DFT results

Task: estimate the TASK result for Sn on In's site near the interface of amorphous HfO2 on amorphous In2O3 (3.0 Å into the amorphous In2O3 from interface 1) (remark: one site in one model; the glass itself may hold the carrier; includes a wider rearrangement of the stack; the same calculation in HSE06 missed its lab check).
Answer: +3/+1 CTL referenced to the VBM of amorphous In2O3 0.57 eV